According to v2-sregTM, tetragonal Fe<sub>2</sub>Ru<sub>9</sub>Cu (P4/mmm) (+1.5% biaxial strain parallel to (001), zero out-of-plane strain) has a D(E) averaged from about 0.4 eV below to about 0.4 eV above E<sub>F</sub> of 1.133 states/eV per atom, a spin polarization ratio near the Fermi energy of -0.60 % and a highest spin moment of any atom of 1.905 μ_B.